BaZrP2O8 [P-3m1] / r2SCAN+D3(BJ) (remark: without LO-TO splitting) / highest phonon wavenumber at q = 0 (without LO–TO splitting) 1211 cm^-1
Sc3GaO [Pm-3m], on the lattice of Sc3AlO / DFT-HSE06 / DOS near E_F (about ±0.2 eV) 0.471 states/eV per atom
La4O4Se3 [Amm2] / DFT-PBEsol / E_f -2.90 eV per atom
tetragonal zircon BiO4V / SCAN+rVV10 / E_f -2.13 eV per atom
AtPZn2 [I-42d] / DFT-r2SCAN / length of lattice vector a 6.052 Å / unit-cell edge length c 11.69 Å / density 5.767 g/cc / average nearest-neighbor distance ⟨d_NN⟩ 2.465 Å
IrNi2RuSi2 [P4mm] / vdW-DF-C09 / DOS near E_F (about ±0.4 eV) 1.006 states/eV per atom / spin polarization near E_F -1.14 % / maximum local spin moment 0.102 Bohr magnetons
CdCu [P-6m2] / DFT-PBEsol / Debye temperature derived from elastic moduli 250.1 K
O8PbRb2Se2 [R-3m] / DD-RSH-CAM / theoretical minimum vertical band gap 7.564 eV